1. a-HfO₂ slab with 6.7 surface OH per nm², reaction Hf(NMe2)4 → HfC8H24N4(H)* (in which the surface's O-H bond parts, with what it took from the surface in brackets; Hf(NMe2)4 = tetrakis(dimethylamido)hafnium) at a full inhibitor layer of bis(dimethylamino)dimethylsilane (bound by SiMe2(NMe2)2 + H* → SiC4H12N* + C2H7N; 1.7 per nm²), 1.19 nm² cell: r2SCAN+rVV10 (remark: not checked against measurements; one patch of a glass that a learned potential made) energy of the transition state with respect to the separated reactants -0.30 eV, transition-state energy relative to the adsorbed state 0.60 eV, change in transition-state energy on inhibition, inhibited minus uninhibited, most favourable site on each surface 2.15 eV
2. amorphous Si₃N₄ with 4.3×10¹⁴ cm⁻² NH₂ and 4.3×10¹⁴ cm⁻² NH, reaction [C5H7O2]* + HfCp2Me2 → Me* + [C5H7O2]Hf(C5H5)2Me (HfCp2Me2 = bis(cyclopentadienyl)dimethylhafnium) at a full inhibitor layer of acetylacetone (enol) (bound by Hacac + NH2* → C5H7O2* + NH3; 3.4 per nm²), less one molecule per cell,, 1.16 nm² cell: HSE06-D3(BJ)//r2SCAN+rVV10 (remark: not checked against measurements; from a constrained structure, not a true saddle; its edge-sharing tetrahedra may be unusually reactive; one patch of a glass that a learned potential made; the slab has a lower form) energy of the transition state with respect to the separated reactants 3.77 eV, transition-state energy relative to the adsorbed state 4.57 eV
3. model SiOCH: methylated a-SiO₂, 2.8 Si-CH₃ nm⁻², 1.4 OH nm⁻², reaction Ru(dmbd)(CO)3 → Ru(dmbd)(CO)2* + CO (Ru(dmbd)(CO)3 = tricarbonyl(2,3-dimethylbutadiene)ruthenium) at a full inhibitor layer of acetic acid (bound by AcOH + OH* → C2H3O2* + H2O; 0.7 per nm²), 1.45 nm² cell: optB88-vdW//r2SCAN+rVV10 (remark: not checked against measurements; an unconfirmed saddle; one patch of a glass that a learned potential made; the slab may have a lower form) energy of the transition state with respect to the separated reactants 0.80 eV, transition-state energy relative to the adsorbed state 1.63 eV, change in transition-state energy on inhibition, inhibited minus uninhibited, most favourable site on each surface 0.11 eV
4. bare W(110) slab, reaction [C5H14NSi]* + Ta(NtBu)(NMe2)3 → NMe2* + [C5H14NSi]Ta(NtBu)(NMe2)2* (Ta(NtBu)(NMe2)3 = (tert-butylimido)tris(dimethylamido)tantalum) at a full inhibitor layer of (dimethylamino)trimethylsilane (bound by SiMe3(NMe2) → SiC5H14N* + ½ H2; 2.0 per nm²), 1.48 nm² cell: optB88-vdW//r2SCAN+rVV10 (remark: not checked against measurements; from a constrained structure, not a true saddle) energy of the transition state with respect to the separated reactants 1.83 eV, transition-state energy relative to the adsorbed state 2.81 eV
5. bare Cu(111) slab, reaction Hf(NMe2)4 → Hf(NMe2)3* + NMe2* (Hf(NMe2)4 = tetrakis(dimethylamido)hafnium) at a full inhibitor layer of benzotriazole (bound by benzotriazole → C6H4N3* + ½ H2; 4.7 per nm²), 1.48 nm² cell: rev-vdW-DF2//r2SCAN+rVV10 (remark: not checked against measurements; a surface atom is drawn up, over an unknown barrier; from a constrained structure, not a true saddle) energy of the transition state with respect to the separated reactants 3.04 eV, transition-state energy relative to the adsorbed state 3.63 eV
6. bare Ru(0001), reaction HfCp(NMe2)3 → C11H22HfN3* + H* (by C-H scission; HfCp(NMe2)3 = (cyclopentadienyl)tris(dimethylamido)hafnium) at a full inhibitor layer of bis(dimethylamino)dimethylsilane (bound by SiMe2(NMe2)2 → SiC6H17N2* + ½ H2; 1.9 per nm²), 1.57 nm² cell: rev-vdW-DF2//r2SCAN+rVV10 (remark: not checked against measurements; an unconfirmed saddle; the inhibitors move aside, over an unknown barrier) energy of the transition state with respect to the separated reactants 0.58 eV, transition-state energy relative to the adsorbed state 1.24 eV, change in transition-state energy on inhibition, inhibited minus uninhibited, most favourable site on each surface 2.91 eV
7. a-Al₂O₃ slab with 7.2 surface OH per nm², reaction O-H* + Hf(NMe2)4 → O-Hf(NMe2)3* + HNMe2 (Hf(NMe2)4 = tetrakis(dimethylamido)hafnium) at a full inhibitor layer of (dimethylamino)trimethylsilane (bound by SiMe3(NMe2) + H* → SiC3H9* + C2H7N; 2.7 per nm²), less one molecule per cell,, 1.11 nm² cell: HSE06-D3(BJ)//r2SCAN+rVV10 (remark: not checked against measurements; one patch of a glass that a learned potential made; the slab has a lower form) energy of the transition state with respect to the separated reactants -0.77 eV, transition-state energy relative to the adsorbed state 0.37 eV, adsorbed-product state energy with respect to the isolated reactants -1.45 eV, net reaction energy with reactants and products at infinite separation -1.54 eV